Calculated properties

r2SCAN run on RbKTl2Ag4Te4 [C2/m] finished: formation enthalpy = -0.52 eV atom⁻¹
optB88-vdW run on Ag3VSe4 [P-43m] finished: formation enthalpy = -0.26 eV atom⁻¹
RPA@r2SCAN run on ZnAlBO₄ [I4̄, tetragonal] finished: formation enthalpy = -2.65 eV atom⁻¹
r2SCAN run on Ta3VPt4Al4 [P-43m] finished: formation enthalpy = -0.73 eV atom⁻¹
RPA@r2SCAN run on SiP [P-3m1] finished: formation enthalpy = -0.17 eV atom⁻¹ [experimental value: SiP (Cmc21): formation enthalpy -15 kcal/mol]
r2SCAN run on KAuTe [F-43m] finished: formation enthalpy = -0.48 eV atom⁻¹
SOGGA11 run on Y4Si3GeO14 [Pm] (remark: doubtful: it includes the strain energy of another functional's geometry) finished: formation enthalpy = -2.75 eV atom⁻¹
PET-MAD-S 1.6 (machine-learned potential) run on GaB2As2Sb [P3m1] finished: formation enthalpy = 0.04 eV atom⁻¹
r2SCAN+D3(BJ)-ATM run on Mg₂ZnCdSn₂O₈ [Imm2, orthorhombic] finished: formation enthalpy = -2.10 eV atom⁻¹
r2SCAN run on calcium magnesium carbide (Ca₃MgC₈) [Immm, orthorhombic] finished: formation enthalpy = -0.04 eV atom⁻¹
MACE-MPA-0 (machine-learned potential) run on sodium silver oxide (Na₃AgO₂) [Ibam, orthorhombic] finished: formation enthalpy = -1.13 eV atom⁻¹
r2SCAN run on magnesium mercury zinc telluride (Mg₂HgZn₅Te₈) [P3m1, trigonal] finished: formation enthalpy = -0.62 eV atom⁻¹
r2SCAN+rVV10 run on Mo2PtRh [I4/mmm] finished: formation enthalpy = -0.26 eV atom⁻¹
r2SCAN+rVV10+SOC run on Ru₅GeSi₄ [P4/mmm, tetragonal] (remark: doubtful: it includes the strain energy of another functional's geometry) finished: formation enthalpy = -0.58 eV atom⁻¹
r2SCAN+D3(BJ)-ATM+SOC run on VRh₂Pt intermetallic [Ama2, orthorhombic] finished: formation enthalpy = -0.46 eV atom⁻¹
LDA run on PbAs₂Te₄ [R3̄m, rhombohedral] finished: formation enthalpy = -0.09 eV atom⁻¹
SevenNet-l3i5 (machine-learned potential) run on FeCo2Ga4 [I4/mmm] finished: formation enthalpy = -0.28 eV atom⁻¹
PBEsol run on In₂Ga₂SbAs₃ [Cm, monoclinic] finished: formation enthalpy = -0.19 eV atom⁻¹
r2SCAN run on Zn₈SeTe₇ [P3m1, trigonal] finished: formation enthalpy = -0.58 eV atom⁻¹
HSE06 run on tin carbide (Sn₃C₅) [P4̄3m, cubic] finished: formation enthalpy = 1.24 eV atom⁻¹
r2SCAN+D3(BJ)-ATM run on Ca₂In₄SO₇ [R3m, rhombohedral] finished: formation enthalpy = -2.11 eV atom⁻¹
r2SCAN run on yttrium scandium nitride (YScN₂) [C2/m, monoclinic] finished: formation enthalpy = -2.01 eV atom⁻¹
HSE06 run on indium gallium arsenide (InGaAs₂) [I4̄2d, tetragonal] finished: formation enthalpy = -0.41 eV atom⁻¹
HSE06 run on yttrium tin nitride (Y₂SnN) [R3̄m, rhombohedral] (remark: doubtful: it includes the strain energy of another functional's geometry) finished: formation enthalpy = -1.26 eV atom⁻¹
rSCAN run on lanthanum aluminum fluoride (LaAlF₆) [Fm3̄m, cubic] (remark: doubtful: it includes the strain energy of another functional's geometry) finished: formation enthalpy = -4.10 eV atom⁻¹
SevenNet-0+D3(BJ) (machine-learned potential) run on CaHfSiO5 [C2/c] finished: formation enthalpy = -3.34 eV atom⁻¹
PBEsol run on BaAg₂SiSe₄ [I4̄2m, tetragonal] finished: formation enthalpy = -0.77 eV atom⁻¹
HSE06 run on AuZn intermetallic [I4₁/amd, tetragonal] (remark: doubtful: it includes the strain energy of another functional's geometry) finished: formation enthalpy = -0.25 eV atom⁻¹ [experimental value: AuZn (Pm-3m): formation enthalpy -46.1 kJ/mol (298 K)]
r2SCAN+rVV10 run on Cd₂BiSbO₆ [R3̄, rhombohedral] finished: formation enthalpy = -1.44 eV atom⁻¹
optB86b-vdW run on HgMn₄S₂Te₃ [R3m, rhombohedral] (remark: not the ground state; doubtful: it includes the strain energy of another functional's geometry) finished: formation enthalpy = -0.10 eV atom⁻¹
r2SCAN run on RuPd intermetallic [P3̄m1, trigonal] finished: formation enthalpy = 0.05 eV atom⁻¹
HSE06 run on YCuTl₅ intermetallic [P4/mmm, tetragonal] finished: formation enthalpy = -0.09 eV atom⁻¹